Task: estimate the ωB97M-V//ωB97X-D3(BJ) result for the gas-phase dissociative ionization e⁻ + SnMe3(NC4H8) → SnMe3⁺ + NC4H8 + 2 e⁻ (ligand: pyrrolidino) (remark: not checked against measurements).
Answer: thermochemical threshold at 0 K 9.00 eV